DFT results

With r²SCAN, we obtain for chalcopyrite MnSnAs2 a formation energy per atom of -0.2 eV/atom.
In the lab, K3PO4 (Pnma) shows a formation enthalpy of -2024 kJ/mol (298 K). Calculations on tripotassium phosphate (Pmmn, no. 59) with GGA-PBE yield a formation energy per atom of -2.2 eV/atom.
With GGA-PBE, we obtain for Be2CO4 (I-42d, no. 122) a formation energy per atom of -1.9 eV/atom.
Calculations on La2MgSb4 (P-4m2) with r²SCAN+rVV10 yield a ρ of 6.13 g/cm^3, an energy relative to competing phases of 30 meV per atom, a cohesive energy (E_coh) of 4.05 eV/atom and a total DOS at the Fermi energy of 0.22 per eV per atom.
With r²SCAN+D4, we obtain for La2Bi4O6Te3 (C2/m) a formation energy per atom of -1.8 eV/atom.
With r²SCAN, we obtain for LiTiRhAs (F-43m, no. 216) a ρ of 6.89 g/cm^3, a cohesive energy (E_coh) of 4.22 eV/atom and a total DOS at the Fermi energy of 0.545 per eV per atom.
In experiments on TiCl2 (P-3m1), the formation enthalpy is -122.4 kcal/mol (298 K, disproportionation equilibrium). With r²SCAN+U+rVV10, we obtain for CdI2-type titanium dichloride a formation energy per atom of -1.9 eV/atom.
Calculations on CePtSi (P63/mmc, no. 194) with r²SCAN yield a formation energy per atom of -1.2 eV/atom.
With r²SCAN+U, we obtain for iron(II) fluoride (C2/m, no. 12) a computed electronic band gap of 2.6 eV.
With r²SCAN+rVV10, we obtain for MgMnTe2 (P-4m2, no. 115) a formation energy per atom of -0.8 eV/atom.
With HSE, we obtain for AgLuTe2 (P3m1, no. 156) a computed smallest direct gap of 2.46 eV.
Calculations on Lu2BeTiO6 (Pc, no. 7) with r²SCANh yield a computed smallest direct gap of 4.80 eV and a ρ of 8.09 g/cm^3.